Computed values

We ran r²SCAN on the complex formed by carbon on the silicon site and an interstitial potassium atom (C_Si–K_i) in α-quartz silicon dioxide (space group P3_221, no. 154) (charge +1, C1 symmetry, atom: the defect's C, with 4 O and 1 K as neighbours) (remark: may depend on the cell's size and k-points) and found that its on-site force constant along the stiffest axis (all other atoms fixed) is 48.6 eV/Å², its on-site force constant along the intermediate principal axis (all other atoms fixed) is 37.3 eV/Å² and its lowest eigenvalue of the single-atom Hessian (all other atoms frozen) is 29.2 eV/Å².